{"compound": "a-InGaZnO4 cooled at a rate of 270 × 10¹² K/s", "system": "O atom (bonded to 1 In, 1 Ga and 1 Zn at 1.87 to 2.11 Å), defect-free, quenched sample 5", "method": "r²SCAN", "remark": "such values missed their lab check; a learned potential made the glass", "¹⁷O C_Q [MHz]": 6.32, "quadrupolar asymmetry parameter ηQ": 0.40}